CrRh2(0001) slab (P6_3/mmc), 19.1 Å thin film / SCAN+rVV10 (remark: doubtful: it includes the strain energy of another functional's geometry) / surface formation energy: 1.78 J m⁻²
C49-titanium disilicide(110) slab, 10.2 Å thin film / HSE12s / calculated band gap: 0.00 eV; vs measured: bulk TiSi2 (C49, Cmcm): band gap 0 eV (metallic, no gap)
Sc8AgAu3Hg2Al2 (Cm) / HSE12 (remark: doubtful: it includes the strain energy of another functional's geometry) / excess enthalpy over a mechanical mixture of R-3m Sc4Ag2HgAl and R-3m Sc4Au2HgAl: -2.011 meV per atom
CsUHfTe5 (Pmma) / r2SCAN / magnetization M: 0.25 μB per atom
Ta4MoCr(110) slab (P4/mmm), 11.2 Å thin film / r2SCAN / WF: 4.71 eV
wurtzite cadmium(II) sulfide, substitutional Re impurity at the Cd site, substitution level 1/18 / HSE06 (remark: doubtful: it includes the strain energy of another functional's geometry) / energy of substitution: 4.60 eV
KZn2BO3Br2 (R32), neutral Cu interstitial, 36-atom cell / r2SCAN / maximum displacement of a host atom from its unrelaxed position: 1.823 Å
AgCuNiSn (Ama2) / r2SCAN+rVV10 / cell volume per atom: 14.8 Å3/atom
Hf4SnS7Se3 (P3m1), substitutional Zr impurity at the Hf site (site 3 of 4), substitution level 1/12 / r2SCAN+D3(BJ) / a-axis lattice constant: 3.678 Å / cell length c: 29.97 Å / avg. dopant–NN distance (6 neighbors): 2.571 Å / relative change in volume per atom: 0.099 %
BaZnSe2 (Pnma) / HSE06 / calculated band gap: 2.92 eV
Ag2Cu3 (I4/mmm), (101) surface, 8.2 Å film / HSE06 / DOS within ~0.2 eV of EF: 0.274 states/eV per atom
MgCu5(100) slab (C2/m), 11.6 Å thin film / r2SCAN / WF: 4.32 eV
corundum-type Ti2O3 (R-3c), Pb substituting for Ti, 1 in 16 / EV93 (remark: doubtful: the average over energy may be far from the value at the Fermi level itself, and can even change the other way) / DOS within ~0.4 eV of EF: 0.517 states/eV per atom
TiMo (Pmmn), (001) surface, 8.9 Å film / EAM (force field) / surface formation energy: 1.50 J m⁻²
FePd2O6 (P-31m), sheet, 2 layers / PBEsol+SOC (remark: doubtful) / WF: 6.99 eV
cobalt monoaluminide(001) slab (P2_13), 9.1 Å thin film / EAM (force field) / surface formation energy: 2.63 J m⁻²
CaMgAuIn (C2/m) / PET-OMAD-S (machine-learned potential) (remark: without LO-TO splitting) / highest phonon wavenumber at q = 0 (without LO–TO splitting): 249 1/cm
RuCoCu2Al5(010) slab (Imm2), 12.3 Å thin film / PBEsol / surface formation energy: 1.33 J m⁻²
LaPt3Al2 (Cmcm) / MACE-MPA-0 (machine-learned potential) / cell volume per atom: 19.3 Å3/atom
Mn2Hg5(100) slab (P4/mbm), 4.9 Å thin film / HSE06 / magnetization M: 1.28 μB per atom
Ir2RhAl8, (001) film, about 11 Å thick (on the ordered crystal's own axes), with Pt for the outermost Al / HSE06 / DOS within ~0.2 eV of EF: 0.350 states/eV per atom
Ga4PAs2Sb (Amm2) / r2SCAN / a-axis lattice constant: 4.054 Å / unit-cell parameter b: 8.118 Å / cell length c: 11.47 Å
face-centered cubic metallic rhodium, neutral H in an interstitial position, 27 atoms per supercell, pure elements as reference / r2SCAN / formation energy E_f: 0.29 eV
dihafnium silicide(100) slab (I4/mcm), 13.0 Å thin film / r2SCAN+SOC / WF: 2.89 eV
Zr3Co4Si4 (Immm) / PBEsol / cell volume per atom: 13.8 Å3/atom
Fe2B (I4/mcm), Ti substituting for Fe, 1 in 16 / PBEsol / DOS within ~0.4 eV of EF: 0.870 states/eV per atom / spin polarization around the Fermi energy: -7.33 % / total spin magnetic moment of the cell: 22.3 Bohr magnetons / maximum spin magnetic moment on a single atom: 1.824 Bohr magnetons
K3InP2 (Ibam), substitutional Ga impurity at the In site, doped with 25% gallium / HSE06 / calculated widest band gap in the vicinity of the Fermi level: 1.487 eV / calculated E_gap (HOMO-LUMO): 1.487 eV
SnSb3 (R-3m) / PBEsol / DOS within ~0.4 eV of EF: 0.396 states/eV per atom
W7Ag(100) slab (Cmmm), 4.7 Å thin film / HSE06 / calculated band gap: 0.00 eV
NbCo4Ni (F-43m) / r2SCAN / a-axis lattice constant: 6.603 Å
La6PtZn5 (C2/m), neutral Zn interstitial, 36-atom host supercell / HSE06 / DOS within ~0.4 eV of EF: 0.646 states/eV per atom
Ca3NSb (P6_3/mmc), substitutional Si impurity at the Sb site, substitution level 1/6 / LDA / calculated widest band gap in the vicinity of the Fermi level: 0.495 eV / calculated E_gap (HOMO-LUMO): 0.000 eV